Relaxed structures from a DFT study of an adlayer of NH on Al/Cu-terminated η2-CuAl(001) (axes b < c < a)

They can include metastable forms and reference structures, such as a clean host or a free molecule. Learned potentials proposed many of the starting structures, and made any amorphous part.

A slab (Al60Cu55H5N5), relaxed in rev-vdW-DF2 with the first 80 atoms held:
125
Lattice="11.861 0 0 -5.7262 10.3872 0 0 0 27.5" pbc="T T F"
Al 3.222 1.439 6
Cu 5.719 1.651 6.026
Al -0.295 3.516 6
Cu 2.202 3.728 6.026
Al 8.048 5.594 6
Cu -1.315 5.806 6.026
Al 4.531 7.671 6
Cu 7.028 7.883 6.026
Al 1.013 9.749 6
Cu 3.511 9.961 6.026
Al 8.217 1.863 6.053
Al 4.699 3.94 6.053
Al 1.182 6.018 6.053
Al -2.335 8.095 6.053
Al 6.008 10.173 6.053
Cu 1.074 1.818 7.314
Cu 9.417 3.895 7.314
Cu 5.9 5.973 7.314
Cu 2.382 8.05 7.314
Cu -1.135 10.128 7.314
Cu 10.333 1.429 7.399
Cu 6.815 3.507 7.399
Cu 3.298 5.584 7.399
Cu -0.219 7.662 7.399
Cu -3.737 9.739 7.399
Al 5.745 1.694 8.638
Al 2.228 3.772 8.638
Al -1.29 5.849 8.638
Al 7.054 7.926 8.638
Al 3.536 10.004 8.638
Al 2.954 0.985 8.86
Al -0.563 3.063 8.86
Al 7.78 5.14 8.86
Al 4.263 7.217 8.86
Al 0.745 9.295 8.86
Al 0.163 0.276 9.083
Al 8.507 2.353 9.083
Al 4.989 4.431 9.083
Al 1.472 6.508 9.083
Al -2.046 8.586 9.083
Cu 7.436 0.541 10.321
Cu 3.919 2.618 10.321
Cu 0.401 4.696 10.321
Cu -3.116 6.773 10.321
Cu 5.227 8.851 10.321
Cu 4.834 0.152 10.406
Cu 1.317 2.229 10.406
Cu -2.201 4.307 10.406
Cu 6.143 6.384 10.406
Cu 2.625 8.462 10.406
Al 9.552 0.107 11.668
Cu 0.189 0.319 11.694
Al 2.686 0.531 11.72
Al 6.035 2.185 11.668
Cu 8.532 2.397 11.694
Al -0.832 2.608 11.72
Al 2.517 4.262 11.668
Cu 5.015 4.474 11.694
Al 7.512 4.686 11.72
Al -1 6.34 11.668
Cu 1.497 6.551 11.694
Al 3.995 6.763 11.72
Al -4.518 8.417 11.668
Cu -2.02 8.629 11.694
Al 0.477 8.841 11.72
Cu 7.404 0.486 12.982
Cu 3.886 2.564 12.982
Cu 0.369 4.641 12.982
Cu -3.148 6.718 12.982
Cu 5.195 8.796 12.982
Cu 4.802 0.097 13.067
Cu 1.284 2.175 13.067
Cu -2.233 4.252 13.067
Cu 6.111 6.33 13.067
Cu 2.593 8.407 13.067
Al 0.214 0.362 14.305
Al 8.557 2.44 14.305
Al 5.04 4.517 14.305
Al 1.523 6.595 14.305
Al -1.995 8.672 14.305
Al 5.795 1.776 14.503
Al 2.27 3.841 14.495
Al -1.26 5.932 14.516
Al 3.55 10.114 14.498
Al 7.101 7.922 14.568
Al 4.245 7.244 14.711
Al 2.983 1.048 14.751
Al -0.539 3.1 14.8
Al 7.843 5.174 14.779
Al 0.782 9.35 14.78
Cu 5.439 9.186 15.93
Cu 3.205 5.43 16.049
Cu -3.836 9.633 15.959
Cu 10.313 1.236 16.129
Cu 4.157 3.002 16.143
Cu 6.75 3.36 16.06
Cu -0.306 7.534 16.062
Cu 7.669 0.931 16.159
Cu 0.597 5.093 16.15
Cu -2.925 7.258 16.247
Al 8.83 2.878 17.243
Al 5.306 4.945 17.208
Cu 7.796 5.34 17.246
Al 1.792 7.031 17.229
Cu 4.378 7.313 17.158
Al -1.687 9.257 17.192
Cu 3.034 1.096 17.26
Cu -0.463 3.125 17.294
Al 2.051 3.497 17.273
Cu 0.774 9.452 17.304
Al 3.46 9.746 17.315
Al 5.521 1.335 17.364
Al -1.479 5.624 17.358
Al 0.421 0.477 17.689
Al 6.874 7.995 17.723
N 6.042 6.352 18.242
N 1.312 2.063 18.262
N -2.179 4.159 18.324
N 2.5 8.435 18.271
N 6.608 9.43 18.847
H 1.416 2.129 19.283
H -2.203 4.14 19.349
H 5.923 6.275 19.262
H 2.512 8.415 19.296
H -5.046 9.478 19.848

A slab (Al60Cu55H5N5), relaxed in rev-vdW-DF2 with the first 80 atoms held:
125
Lattice="11.861 0 0 -5.7262 10.3872 0 0 0 27.5" pbc="T T F"
Al 3.222 1.439 6
Cu 5.719 1.651 6.026
Al -0.295 3.516 6
Cu 2.202 3.728 6.026
Al 8.048 5.594 6
Cu -1.315 5.806 6.026
Al 4.531 7.671 6
Cu 7.028 7.883 6.026
Al 1.013 9.749 6
Cu 3.511 9.961 6.026
Al 8.217 1.863 6.053
Al 4.699 3.94 6.053
Al 1.182 6.018 6.053
Al -2.335 8.095 6.053
Al 6.008 10.173 6.053
Cu 1.074 1.818 7.314
Cu 9.417 3.895 7.314
Cu 5.9 5.973 7.314
Cu 2.382 8.05 7.314
Cu -1.135 10.128 7.314
Cu 10.333 1.429 7.399
Cu 6.815 3.507 7.399
Cu 3.298 5.584 7.399
Cu -0.219 7.662 7.399
Cu -3.737 9.739 7.399
Al 5.745 1.694 8.638
Al 2.228 3.772 8.638
Al -1.29 5.849 8.638
Al 7.054 7.926 8.638
Al 3.536 10.004 8.638
Al 2.954 0.985 8.86
Al -0.563 3.063 8.86
Al 7.78 5.14 8.86
Al 4.263 7.217 8.86
Al 0.745 9.295 8.86
Al 0.163 0.276 9.083
Al 8.507 2.353 9.083
Al 4.989 4.431 9.083
Al 1.472 6.508 9.083
Al -2.046 8.586 9.083
Cu 7.436 0.541 10.321
Cu 3.919 2.618 10.321
Cu 0.401 4.696 10.321
Cu -3.116 6.773 10.321
Cu 5.227 8.851 10.321
Cu 4.834 0.152 10.406
Cu 1.317 2.229 10.406
Cu -2.201 4.307 10.406
Cu 6.143 6.384 10.406
Cu 2.625 8.462 10.406
Al 9.552 0.107 11.668
Cu 0.189 0.319 11.694
Al 2.686 0.531 11.72
Al 6.035 2.185 11.668
Cu 8.532 2.397 11.694
Al -0.832 2.608 11.72
Al 2.517 4.262 11.668
Cu 5.015 4.474 11.694
Al 7.512 4.686 11.72
Al -1 6.34 11.668
Cu 1.497 6.551 11.694
Al 3.995 6.763 11.72
Al -4.518 8.417 11.668
Cu -2.02 8.629 11.694
Al 0.477 8.841 11.72
Cu 7.404 0.486 12.982
Cu 3.886 2.564 12.982
Cu 0.369 4.641 12.982
Cu -3.148 6.718 12.982
Cu 5.195 8.796 12.982
Cu 4.802 0.097 13.067
Cu 1.284 2.175 13.067
Cu -2.233 4.252 13.067
Cu 6.111 6.33 13.067
Cu 2.593 8.407 13.067
Al 0.214 0.362 14.305
Al 8.557 2.44 14.305
Al 5.04 4.517 14.305
Al 1.523 6.595 14.305
Al -1.995 8.672 14.305
Al 5.765 1.823 14.492
Al -1.269 5.95 14.475
Al 7.091 8.022 14.511
Al 2.283 3.78 14.56
Al 3.543 9.982 14.598
Al -0.563 3.102 14.691
Al 4.343 7.246 14.728
Al 0.735 9.303 14.745
Al 3.014 1.021 14.78
Al 7.791 5.168 14.81
Cu 10.229 1.315 15.923
Cu 0.602 5.045 15.938
Cu 3.225 5.476 15.938
Cu 7.622 0.869 15.967
Cu 6.771 3.29 16.145
Cu -2.924 7.201 16.138
Cu -0.268 7.45 16.124
Cu -3.84 9.626 16.122
Cu 4.111 3.061 16.229
Cu 5.426 9.362 16.25
Al -1.631 9.269 17.146
Al 0.543 1.062 17.155
Cu -0.53 3.202 17.16
Al 5.276 5.018 17.221
Al -1.478 5.579 17.234
Cu 4.16 7.485 17.152
Cu 2.995 1.201 17.305
Al 5.517 1.29 17.278
Cu 7.873 5.189 17.293
Al 6.809 7.681 17.334
Cu 0.827 9.352 17.254
Al 2.004 3.673 17.633
Al 8.801 2.518 17.685
Al 1.782 6.619 17.674
Al 3.366 9.987 17.681
N -2.178 4.132 18.228
N 2.464 8.346 18.22
N 6.233 6.196 18.323
N 8.924 1.05 18.804
N 1.845 5.14 18.785
H -2.038 4.184 19.246
H 6.195 6.177 19.346
H 2.474 8.351 19.253
H 8.546 0.993 19.755
H 1.618 5.072 19.781

A slab (Al60Cu55H8N8), relaxed in rev-vdW-DF2 with the first 80 atoms held:
131
Lattice="11.861 0 0 -5.7262 10.3872 0 0 0 27.5" pbc="T T F"
Al 3.222 1.439 6
Cu 5.719 1.651 6.026
Al -0.295 3.516 6
Cu 2.202 3.728 6.026
Al 8.048 5.594 6
Cu -1.315 5.806 6.026
Al 4.531 7.671 6
Cu 7.028 7.883 6.026
Al 1.013 9.749 6
Cu 3.511 9.961 6.026
Al 8.217 1.863 6.053
Al 4.699 3.94 6.053
Al 1.182 6.018 6.053
Al -2.335 8.095 6.053
Al 6.008 10.173 6.053
Cu 1.074 1.818 7.314
Cu 9.417 3.895 7.314
Cu 5.9 5.973 7.314
Cu 2.382 8.05 7.314
Cu -1.135 10.128 7.314
Cu 10.333 1.429 7.399
Cu 6.815 3.507 7.399
Cu 3.298 5.584 7.399
Cu -0.219 7.662 7.399
Cu -3.737 9.739 7.399
Al 5.745 1.694 8.638
Al 2.228 3.772 8.638
Al -1.29 5.849 8.638
Al 7.054 7.926 8.638
Al 3.536 10.004 8.638
Al 2.954 0.985 8.86
Al -0.563 3.063 8.86
Al 7.78 5.14 8.86
Al 4.263 7.217 8.86
Al 0.745 9.295 8.86
Al 0.163 0.276 9.083
Al 8.507 2.353 9.083
Al 4.989 4.431 9.083
Al 1.472 6.508 9.083
Al -2.046 8.586 9.083
Cu 7.436 0.541 10.321
Cu 3.919 2.618 10.321
Cu 0.401 4.696 10.321
Cu -3.116 6.773 10.321
Cu 5.227 8.851 10.321
Cu 4.834 0.152 10.406
Cu 1.317 2.229 10.406
Cu -2.201 4.307 10.406
Cu 6.143 6.384 10.406
Cu 2.625 8.462 10.406
Al 9.552 0.107 11.668
Cu 0.189 0.319 11.694
Al 2.686 0.531 11.72
Al 6.035 2.185 11.668
Cu 8.532 2.397 11.694
Al -0.832 2.608 11.72
Al 2.517 4.262 11.668
Cu 5.015 4.474 11.694
Al 7.512 4.686 11.72
Al -1 6.34 11.668
Cu 1.497 6.551 11.694
Al 3.995 6.763 11.72
Al -4.518 8.417 11.668
Cu -2.02 8.629 11.694
Al 0.477 8.841 11.72
Cu 7.404 0.486 12.982
Cu 3.886 2.564 12.982
Cu 0.369 4.641 12.982
Cu -3.148 6.718 12.982
Cu 5.195 8.796 12.982
Cu 4.802 0.097 13.067
Cu 1.284 2.175 13.067
Cu -2.233 4.252 13.067
Cu 6.111 6.33 13.067
Cu 2.593 8.407 13.067
Al 0.214 0.362 14.305
Al 8.557 2.44 14.305
Al 5.04 4.517 14.305
Al 1.523 6.595 14.305
Al -1.995 8.672 14.305
Al 5.775 1.756 14.48
Al 7.12 8.043 14.485
Al 2.269 3.764 14.617
Al -1.302 5.845 14.608
Al 3.549 9.95 14.633
Al 2.978 0.996 14.742
Al -0.533 3.078 14.712
Al 0.762 9.329 14.685
Al 7.787 5.23 14.767
Al 4.352 7.211 14.775
Cu 10.193 1.299 15.941
Cu 6.758 3.387 15.909
Cu -0.325 7.567 15.911
Cu 7.609 0.946 15.972
Cu 4.223 2.996 16.015
Cu 0.623 5.016 16.039
Cu 3.129 5.508 16.047
Cu -3.874 9.621 16.101
Cu -2.887 7.226 16.211
Cu 5.437 9.357 16.351
Al 0.477 1.096 17.102
Cu -0.878 3.291 17.098
Al 6.544 7.321 17.146
Cu 3.122 1.132 17.231
Cu 7.99 5.218 17.23
Cu 3.953 7.597 17.168
Al -1.643 9.294 17.171
Cu 0.773 9.478 17.176
Al 5.633 1.466 17.498
Al -1.363 5.725 17.65
Al 1.347 6.932 17.642
Al 2.442 3.697 17.726
Al 3.272 10.087 17.699
Al 8.262 2.595 18.084
N 1.525 2.144 18.229
Al 5.404 4.289 18.19
N 2.36 8.451 18.222
N 9.509 4.111 18.26
N 6.356 5.91 18.359
N 0.06 6.19 18.749
N 6.423 2.736 18.766
N 8.989 1.082 18.892
N 3.689 4.349 18.883
H 1.557 1.94 19.234
H -2.193 4.173 19.281
H 6.628 6.142 19.323
H 2.338 8.494 19.253
H 9.798 1.222 19.506
H 3.483 5.044 19.606
H 0.19 5.841 19.703
H 6.325 2.463 19.757

A slab (Al60Cu55H8N8), relaxed in rev-vdW-DF2 with the first 80 atoms held:
131
Lattice="11.861 0 0 -5.7262 10.3872 0 0 0 27.5" pbc="T T F"
Al 3.222 1.439 6
Cu 5.719 1.651 6.026
Al -0.295 3.516 6
Cu 2.202 3.728 6.026
Al 8.048 5.594 6
Cu -1.315 5.806 6.026
Al 4.531 7.671 6
Cu 7.028 7.883 6.026
Al 1.013 9.749 6
Cu 3.511 9.961 6.026
Al 8.217 1.863 6.053
Al 4.699 3.94 6.053
Al 1.182 6.018 6.053
Al -2.335 8.095 6.053
Al 6.008 10.173 6.053
Cu 1.074 1.818 7.314
Cu 9.417 3.895 7.314
Cu 5.9 5.973 7.314
Cu 2.382 8.05 7.314
Cu -1.135 10.128 7.314
Cu 10.333 1.429 7.399
Cu 6.815 3.507 7.399
Cu 3.298 5.584 7.399
Cu -0.219 7.662 7.399
Cu -3.737 9.739 7.399
Al 5.745 1.694 8.638
Al 2.228 3.772 8.638
Al -1.29 5.849 8.638
Al 7.054 7.926 8.638
Al 3.536 10.004 8.638
Al 2.954 0.985 8.86
Al -0.563 3.063 8.86
Al 7.78 5.14 8.86
Al 4.263 7.217 8.86
Al 0.745 9.295 8.86
Al 0.163 0.276 9.083
Al 8.507 2.353 9.083
Al 4.989 4.431 9.083
Al 1.472 6.508 9.083
Al -2.046 8.586 9.083
Cu 7.436 0.541 10.321
Cu 3.919 2.618 10.321
Cu 0.401 4.696 10.321
Cu -3.116 6.773 10.321
Cu 5.227 8.851 10.321
Cu 4.834 0.152 10.406
Cu 1.317 2.229 10.406
Cu -2.201 4.307 10.406
Cu 6.143 6.384 10.406
Cu 2.625 8.462 10.406
Al 9.552 0.107 11.668
Cu 0.189 0.319 11.694
Al 2.686 0.531 11.72
Al 6.035 2.185 11.668
Cu 8.532 2.397 11.694
Al -0.832 2.608 11.72
Al 2.517 4.262 11.668
Cu 5.015 4.474 11.694
Al 7.512 4.686 11.72
Al -1 6.34 11.668
Cu 1.497 6.551 11.694
Al 3.995 6.763 11.72
Al -4.518 8.417 11.668
Cu -2.02 8.629 11.694
Al 0.477 8.841 11.72
Cu 7.404 0.486 12.982
Cu 3.886 2.564 12.982
Cu 0.369 4.641 12.982
Cu -3.148 6.718 12.982
Cu 5.195 8.796 12.982
Cu 4.802 0.097 13.067
Cu 1.284 2.175 13.067
Cu -2.233 4.252 13.067
Cu 6.111 6.33 13.067
Cu 2.593 8.407 13.067
Al 0.214 0.362 14.305
Al 8.557 2.44 14.305
Al 5.04 4.517 14.305
Al 1.523 6.595 14.305
Al -1.995 8.672 14.305
Al 5.799 1.754 14.448
Al 7.116 8.04 14.48
Al 2.263 3.793 14.613
Al -1.318 5.838 14.615
Al 3.545 9.966 14.625
Al 2.954 0.975 14.727
Al -0.539 3.076 14.709
Al 0.767 9.335 14.684
Al 7.779 5.22 14.752
Al 4.353 7.223 14.781
Cu 10.189 1.307 15.948
Cu 4.192 2.914 15.916
Cu 6.731 3.387 15.901
Cu -0.339 7.579 15.894
Cu 7.599 0.962 15.979
Cu 0.606 5.048 16.044
Cu 3.17 5.531 16.127
Cu -3.896 9.612 16.111
Cu -2.897 7.222 16.197
Cu 5.419 9.372 16.339
Cu -0.875 3.301 17.098
Al 0.433 1.049 17.161
Cu 3.096 1.117 17.222
Cu 7.958 5.223 17.204
Al 6.575 7.397 17.174
Cu 3.932 7.671 17.168
Al -1.67 9.281 17.175
Cu 0.736 9.517 17.166
Al 5.595 1.481 17.491
Al 2.23 3.64 17.518
Al -1.408 5.718 17.66
Al 1.205 7.015 17.688
Al 3.213 10.121 17.707
Al 5.444 4.342 17.993
Al 8.19 2.624 18.091
N 2.343 8.444 18.241
N 1.525 2.088 18.266
N 9.478 4.103 18.261
N 3.604 4.627 18.282
N 6.34 5.964 18.348
N 6.328 2.791 18.762
N -0.05 6.264 18.805
N 8.899 1.105 18.912
H 3.401 5.344 18.991
H 1.58 1.942 19.279
H -2.215 4.162 19.281
H 6.618 6.133 19.323
H 2.351 8.499 19.272
H 9.709 1.255 19.523
H 6.208 2.551 19.759
H 0.005 6.076 19.809

A slab (Al60Cu55H8N8), relaxed in rev-vdW-DF2 with the first 80 atoms held:
131
Lattice="11.861 0 0 -5.7262 10.3872 0 0 0 27.5" pbc="T T F"
Al 3.222 1.439 6
Cu 5.719 1.651 6.026
Al -0.295 3.516 6
Cu 2.202 3.728 6.026
Al 8.048 5.594 6
Cu -1.315 5.806 6.026
Al 4.531 7.671 6
Cu 7.028 7.883 6.026
Al 1.013 9.749 6
Cu 3.511 9.961 6.026
Al 8.217 1.863 6.053
Al 4.699 3.94 6.053
Al 1.182 6.018 6.053
Al -2.335 8.095 6.053
Al 6.008 10.173 6.053
Cu 1.074 1.818 7.314
Cu 9.417 3.895 7.314
Cu 5.9 5.973 7.314
Cu 2.382 8.05 7.314
Cu -1.135 10.128 7.314
Cu 10.333 1.429 7.399
Cu 6.815 3.507 7.399
Cu 3.298 5.584 7.399
Cu -0.219 7.662 7.399
Cu -3.737 9.739 7.399
Al 5.745 1.694 8.638
Al 2.228 3.772 8.638
Al -1.29 5.849 8.638
Al 7.054 7.926 8.638
Al 3.536 10.004 8.638
Al 2.954 0.985 8.86
Al -0.563 3.063 8.86
Al 7.78 5.14 8.86
Al 4.263 7.217 8.86
Al 0.745 9.295 8.86
Al 0.163 0.276 9.083
Al 8.507 2.353 9.083
Al 4.989 4.431 9.083
Al 1.472 6.508 9.083
Al -2.046 8.586 9.083
Cu 7.436 0.541 10.321
Cu 3.919 2.618 10.321
Cu 0.401 4.696 10.321
Cu -3.116 6.773 10.321
Cu 5.227 8.851 10.321
Cu 4.834 0.152 10.406
Cu 1.317 2.229 10.406
Cu -2.201 4.307 10.406
Cu 6.143 6.384 10.406
Cu 2.625 8.462 10.406
Al 9.552 0.107 11.668
Cu 0.189 0.319 11.694
Al 2.686 0.531 11.72
Al 6.035 2.185 11.668
Cu 8.532 2.397 11.694
Al -0.832 2.608 11.72
Al 2.517 4.262 11.668
Cu 5.015 4.474 11.694
Al 7.512 4.686 11.72
Al -1 6.34 11.668
Cu 1.497 6.551 11.694
Al 3.995 6.763 11.72
Al -4.518 8.417 11.668
Cu -2.02 8.629 11.694
Al 0.477 8.841 11.72
Cu 7.404 0.486 12.982
Cu 3.886 2.564 12.982
Cu 0.369 4.641 12.982
Cu -3.148 6.718 12.982
Cu 5.195 8.796 12.982
Cu 4.802 0.097 13.067
Cu 1.284 2.175 13.067
Cu -2.233 4.252 13.067
Cu 6.111 6.33 13.067
Cu 2.593 8.407 13.067
Al 0.214 0.362 14.305
Al 8.557 2.44 14.305
Al 5.04 4.517 14.305
Al 1.523 6.595 14.305
Al -1.995 8.672 14.305
Al 5.719 1.764 14.542
Al -1.266 5.962 14.467
Al 7.103 8.056 14.469
Al 2.272 3.791 14.58
Al 3.55 9.987 14.599
Al -0.557 3.082 14.708
Al 7.816 5.223 14.735
Al 2.986 1.043 14.809
Al 4.346 7.224 14.758
Al 0.741 9.319 14.757
Cu 6.826 3.367 15.876
Cu 7.597 0.939 16.009
Cu 10.187 1.309 15.956
Cu 0.568 5.032 15.963
Cu 3.215 5.467 16.023
Cu -0.283 7.466 16.112
Cu -3.881 9.633 16.102
Cu 4.152 3.112 16.206
Cu -2.961 7.248 16.158
Cu 5.425 9.402 16.326
Cu -0.797 3.251 17.14
Cu 4.047 7.592 17.136
Al 0.478 1.078 17.154
Cu 7.888 5.252 17.174
Al 6.604 7.474 17.198
Al -1.705 9.177 17.17
Cu 0.851 9.363 17.22
Cu 3.042 1.169 17.276
Al -1.528 5.594 17.256
Al 5.667 1.55 17.556
Al 1.683 6.798 17.661
Al 3.326 10.137 17.742
Al 2.003 3.932 17.774
Al 5.61 4.346 17.805
Al 8.271 2.64 18.088
N 9.5 4.141 18.238
N 4.776 0.077 18.309
N 1.486 2.196 18.294
N 6.228 6.024 18.341
N 2.493 8.46 18.252
N 6.389 2.854 18.792
N 1.732 5.391 18.86
N 8.898 1.111 18.954
H -2.162 4.283 19.241
H 1.405 2.025 19.304
H 6.448 6.155 19.336
H 2.523 8.419 19.282
H -1.001 10.379 19.331
H 6.241 2.69 19.8
H 8.58 0.935 19.914
H 1.653 5.422 19.879

A slab (Al60Cu55H8N8), relaxed in rev-vdW-DF2 with the first 80 atoms held:
131
Lattice="11.861 0 0 -5.7262 10.3872 0 0 0 27.5" pbc="T T F"
Al 3.222 1.439 6
Cu 5.719 1.651 6.026
Al -0.295 3.516 6
Cu 2.202 3.728 6.026
Al 8.048 5.594 6
Cu -1.315 5.806 6.026
Al 4.531 7.671 6
Cu 7.028 7.883 6.026
Al 1.013 9.749 6
Cu 3.511 9.961 6.026
Al 8.217 1.863 6.053
Al 4.699 3.94 6.053
Al 1.182 6.018 6.053
Al -2.335 8.095 6.053
Al 6.008 10.173 6.053
Cu 1.074 1.818 7.314
Cu 9.417 3.895 7.314
Cu 5.9 5.973 7.314
Cu 2.382 8.05 7.314
Cu -1.135 10.128 7.314
Cu 10.333 1.429 7.399
Cu 6.815 3.507 7.399
Cu 3.298 5.584 7.399
Cu -0.219 7.662 7.399
Cu -3.737 9.739 7.399
Al 5.745 1.694 8.638
Al 2.228 3.772 8.638
Al -1.29 5.849 8.638
Al 7.054 7.926 8.638
Al 3.536 10.004 8.638
Al 2.954 0.985 8.86
Al -0.563 3.063 8.86
Al 7.78 5.14 8.86
Al 4.263 7.217 8.86
Al 0.745 9.295 8.86
Al 0.163 0.276 9.083
Al 8.507 2.353 9.083
Al 4.989 4.431 9.083
Al 1.472 6.508 9.083
Al -2.046 8.586 9.083
Cu 7.436 0.541 10.321
Cu 3.919 2.618 10.321
Cu 0.401 4.696 10.321
Cu -3.116 6.773 10.321
Cu 5.227 8.851 10.321
Cu 4.834 0.152 10.406
Cu 1.317 2.229 10.406
Cu -2.201 4.307 10.406
Cu 6.143 6.384 10.406
Cu 2.625 8.462 10.406
Al 9.552 0.107 11.668
Cu 0.189 0.319 11.694
Al 2.686 0.531 11.72
Al 6.035 2.185 11.668
Cu 8.532 2.397 11.694
Al -0.832 2.608 11.72
Al 2.517 4.262 11.668
Cu 5.015 4.474 11.694
Al 7.512 4.686 11.72
Al -1 6.34 11.668
Cu 1.497 6.551 11.694
Al 3.995 6.763 11.72
Al -4.518 8.417 11.668
Cu -2.02 8.629 11.694
Al 0.477 8.841 11.72
Cu 7.404 0.486 12.982
Cu 3.886 2.564 12.982
Cu 0.369 4.641 12.982
Cu -3.148 6.718 12.982
Cu 5.195 8.796 12.982
Cu 4.802 0.097 13.067
Cu 1.284 2.175 13.067
Cu -2.233 4.252 13.067
Cu 6.111 6.33 13.067
Cu 2.593 8.407 13.067
Al 0.214 0.362 14.305
Al 8.557 2.44 14.305
Al 5.04 4.517 14.305
Al 1.523 6.595 14.305
Al -1.995 8.672 14.305
Al 5.734 1.754 14.531
Al 2.31 3.851 14.517
Al 7.112 8.05 14.478
Al -1.324 5.868 14.577
Al 3.563 9.983 14.588
Al -0.521 3.062 14.705
Al 0.759 9.342 14.704
Al 2.965 1.036 14.799
Al 7.781 5.255 14.757
Al 4.339 7.22 14.817
Cu 6.832 3.374 15.868
Cu -0.305 7.539 15.908
Cu 7.623 0.947 16.001
Cu 10.191 1.3 15.955
Cu 0.572 5.048 15.98
Cu -3.892 9.617 16.11
Cu 4.212 3.072 16.166
Cu 3.145 5.484 16.175
Cu -2.889 7.212 16.214
Cu 5.399 9.334 16.318
Cu -0.832 3.288 17.096
Cu 0.827 9.414 17.143
Al 0.397 0.989 17.228
Cu 8.03 5.213 17.207
Al 6.627 7.412 17.176
Cu 3.974 7.568 17.227
Al -1.704 9.136 17.18
Cu 3.051 1.126 17.26
Al 2.078 3.607 17.358
Al 5.702 1.528 17.553
Al -1.321 5.743 17.676
Al 1.366 6.924 17.688
Al 3.303 10.107 17.74
Al 5.693 4.327 17.81
Al 8.333 2.615 18.067
N 4.772 0.068 18.286
N 1.455 2.117 18.299
N 9.547 4.135 18.266
N 2.392 8.465 18.265
N 6.253 6.007 18.359
N 6.437 2.822 18.784
N 0.031 6.296 18.817
N 8.951 1.089 18.952
H 1.456 2.061 19.322
H -2.146 4.169 19.287
H 2.343 8.487 19.297
H -0.983 10.347 19.306
H 6.444 6.167 19.355
H 6.308 2.658 19.794
H 0.167 5.92 19.761
H 8.653 0.933 19.922

A slab (Al60Cu55H10N10), relaxed in rev-vdW-DF2 with the first 80 atoms held:
135
Lattice="11.861 0 0 -5.7262 10.3872 0 0 0 27.5" pbc="T T F"
Al 3.222 1.439 6
Cu 5.719 1.651 6.026
Al -0.295 3.516 6
Cu 2.202 3.728 6.026
Al 8.048 5.594 6
Cu -1.315 5.806 6.026
Al 4.531 7.671 6
Cu 7.028 7.883 6.026
Al 1.013 9.749 6
Cu 3.511 9.961 6.026
Al 8.217 1.863 6.053
Al 4.699 3.94 6.053
Al 1.182 6.018 6.053
Al -2.335 8.095 6.053
Al 6.008 10.173 6.053
Cu 1.074 1.818 7.314
Cu 9.417 3.895 7.314
Cu 5.9 5.973 7.314
Cu 2.382 8.05 7.314
Cu -1.135 10.128 7.314
Cu 10.333 1.429 7.399
Cu 6.815 3.507 7.399
Cu 3.298 5.584 7.399
Cu -0.219 7.662 7.399
Cu -3.737 9.739 7.399
Al 5.745 1.694 8.638
Al 2.228 3.772 8.638
Al -1.29 5.849 8.638
Al 7.054 7.926 8.638
Al 3.536 10.004 8.638
Al 2.954 0.985 8.86
Al -0.563 3.063 8.86
Al 7.78 5.14 8.86
Al 4.263 7.217 8.86
Al 0.745 9.295 8.86
Al 0.163 0.276 9.083
Al 8.507 2.353 9.083
Al 4.989 4.431 9.083
Al 1.472 6.508 9.083
Al -2.046 8.586 9.083
Cu 7.436 0.541 10.321
Cu 3.919 2.618 10.321
Cu 0.401 4.696 10.321
Cu -3.116 6.773 10.321
Cu 5.227 8.851 10.321
Cu 4.834 0.152 10.406
Cu 1.317 2.229 10.406
Cu -2.201 4.307 10.406
Cu 6.143 6.384 10.406
Cu 2.625 8.462 10.406
Al 9.552 0.107 11.668
Cu 0.189 0.319 11.694
Al 2.686 0.531 11.72
Al 6.035 2.185 11.668
Cu 8.532 2.397 11.694
Al -0.832 2.608 11.72
Al 2.517 4.262 11.668
Cu 5.015 4.474 11.694
Al 7.512 4.686 11.72
Al -1 6.34 11.668
Cu 1.497 6.551 11.694
Al 3.995 6.763 11.72
Al -4.518 8.417 11.668
Cu -2.02 8.629 11.694
Al 0.477 8.841 11.72
Cu 7.404 0.486 12.982
Cu 3.886 2.564 12.982
Cu 0.369 4.641 12.982
Cu -3.148 6.718 12.982
Cu 5.195 8.796 12.982
Cu 4.802 0.097 13.067
Cu 1.284 2.175 13.067
Cu -2.233 4.252 13.067
Cu 6.111 6.33 13.067
Cu 2.593 8.407 13.067
Al 0.214 0.362 14.305
Al 8.557 2.44 14.305
Al 5.04 4.517 14.305
Al 1.523 6.595 14.305
Al -1.995 8.672 14.305
Al 5.771 1.739 14.426
Al 2.938 0.985 14.62
Al 2.198 3.805 14.626
Al 7.777 5.133 14.624
Al -1.254 5.78 14.619
Al 6.975 7.924 14.621
Al 0.753 9.28 14.62
Al 3.58 9.993 14.627
Al -0.549 3.096 14.857
Al 4.285 7.246 14.857
Cu -2.936 7.077 15.848
Cu 7.516 0.873 15.861
Cu 4.171 2.85 15.862
Cu 6.729 3.361 15.864
Cu -0.375 7.581 15.9
Cu -3.732 9.564 15.899
Cu 10.238 1.268 16.13
Cu 3.201 5.424 16.131
Cu 0.645 5.1 16.171
Cu 5.464 9.26 16.176
Cu 3.521 0.78 17.05
Cu 7.826 5.244 17.021
Cu 0.29 9.693 17.049
Cu -0.598 3.274 17.371
Cu 4.456 7.292 17.37
Al 5.727 1.664 17.526
Al 2.42 3.268 17.499
Al -1.916 8.808 17.501
Al 2.998 9.932 17.5
Al 0.886 0.476 17.62
Al 1.295 7.236 17.621
Al 8.283 2.819 17.879
Al 5.502 4.457 17.881
Al -1.636 6.012 17.941
Al 7.362 7.704 17.939
N 9.25 1.202 18.222
N 3.62 4.526 18.224
N 1.02 2.253 18.283
N -2.338 4.25 18.293
N 6.16 6.235 18.292
N 2.785 8.214 18.284
N 0.175 6.051 18.503
N 6.515 9.307 18.495
N -2.681 7.514 18.722
N 6.488 2.952 18.765
H 9.97 1.268 18.955
H 3.33 5.187 18.959
H 5.814 9.244 19.244
H 0.988 2.305 19.313
H 9.513 4.24 19.332
H 0.458 5.407 19.253
H 6.165 6.218 19.331
H 2.845 8.208 19.313
H -2.563 7.71 19.728
H 6.372 2.749 19.771
